r2SCAN+rVV10 predicts that C<sub>4</sub>H<sub>6</sub>N<sub>7</sub>NaO<sub>2</sub> [P2<sub>1</sub>/c] has an elastic shear modulus of 11.0 GPa, a modulus of elasticity of 28.3 GPa, a Poisson's ratio (μ) of 0.29, a theoretical density of 1.84 g/cc, a bulk modulus B of 21.1 GPa and an elastic anisotropy (universal index) of 2.6. r²SCAN gives YTi2Ni9 [P4/mmm] a density of electronic states at ε<sub>F</sub> of 0.40 per eV per atom. r²SCAN gives Mg<sub>4</sub>InSn<sub>3</sub> [Pmmm] an average volume per atom of 23.3 Å^3/atom. r²SCAN gives Zr<sub>2</sub>TiNiPd<sub>3</sub>As<sub>4</sub> [Pm] a partial DOS of Zr 4d states at E<sub>F</sub> per eV and Zr atom of 0.22, a partial DOS of Ti 3d states at E<sub>F</sub> per eV and Ti atom of 0.37, a partial DOS of Ni 3d states at E<sub>F</sub> per eV and Ni atom of 0.14, a partial DOS of Pd 4d states at E<sub>F</sub> per eV and Pd atom of 0.076, a partial DOS of As 4s states at E<sub>F</sub> per eV and As atom of 0.004 and a partial DOS of As 4p states at E<sub>F</sub> per eV and As atom of 0.066. r²SCAN predicts that TiTaCo [Fmmm] has a density of electronic states at ε<sub>F</sub> of 0.88 per eV per atom. r2SCAN shifted to the HSE06 gap gives LiAgMgCl<sub>4</sub> [Imma] a photon energy hν at the 1 per micron onset of direct absorption of 4.91 eV, a theoretical absorption onset energy minus bandgap of 0.10 eV, a photon energy hν at the 10 per micron onset of direct absorption of 6.23 eV, a coefficient of direct absorption for 589 nm light of 0.00 per μm and a photovoltaic efficiency limit of a 0.5 μm film from direct optical transitions of 0.0 %. r²SCAN gives La2Cu4ZnGa3 [P-4m2] a partial DOS of La 5d states at E<sub>F</sub> per eV and La atom of 1.31, a partial DOS of La 4f states at E<sub>F</sub> per eV and La atom of 0.095, a partial DOS of Cu 3d states at E<sub>F</sub> per eV and Cu atom of 0.15, a partial DOS of Zn 3d states at E<sub>F</sub> per eV and Zn atom of 0.012, a partial DOS of Ga 4s states at E<sub>F</sub> per eV and Ga atom of 0.041 and a partial DOS of Ga 4p states at E<sub>F</sub> per eV and Ga atom of 0.76. r²SCAN gives Sc3RhIr2 [P4/mmm] an elastic shear modulus of 73.1 GPa, a modulus of elasticity of 192 GPa, a Poisson's ratio (μ) of 0.31, a theoretical density of 10.4 g/cc, a bulk modulus B of 170 GPa and an elastic anisotropy (universal index) of 0.03. r2SCAN+rVV10 shifted to the HSE06 gap predicts that C<sub>28</sub>H<sub>34</sub>N<sub>8</sub>O<sub>8</sub>S<sub>2</sub> [P-1] has a photon energy hν at the 1 per micron onset of direct absorption of 3.32 eV, a theoretical absorption onset energy minus bandgap of 0.02 eV, a photon energy hν at the 10 per micron onset of direct absorption of 3.68 eV, a coefficient of direct absorption for 589 nm light of 0.00 per μm and a photovoltaic efficiency limit of a 0.5 μm film from direct optical transitions of 1.6 %. r2SCAN+U+rVV10 shifted to the HSE06 gap predicts that MnNpBr<sub>6</sub> [R-3] has a long-wavelength limit of the optical refractive index n<sub>∞</sub> of 2.07, an optical dielectric constant of 4.29, a refractive index at 589 nm of 2.20, a long-wavelength birefringence of 0.020, a birefringence Δn at 589 nm of 0.034 and a photon energy hν at the 1 per micron onset of direct absorption of 2.56 eV. r2SCAN + SOC predicts that Mo<sub>5</sub>Mn [Cmmm] has a MCA constant of 0.35 MJ/m³, a MAE of 0.20 meV per magnetic atom, an anisotropy field B<sub>a</sub> of 3.1 T, a magnetic hardness parameter κ of 2.37, a theoretical maximum energy product of 16 kJ/m³ and a spin magnetization μ₀M of 0.28 T. r²SCAN predicts that Ir<sub>2</sub>TiSn [I4/mmm] has a Sn 5p orbital occupancy per atom of 2.9 and an occupied Sn 5p band center relative to the Fermi level of -5.04 eV.